Simulation summary

At the hybrid DFT (HSE06) level, cubic NiPtC6N6 (space group Fm-3m) shows a calculated band gap of 6.11 eV. At the r2SCANh level, cubic Mg15BaC8 (space group F-43m) shows a calculated band gap of 1.38 eV.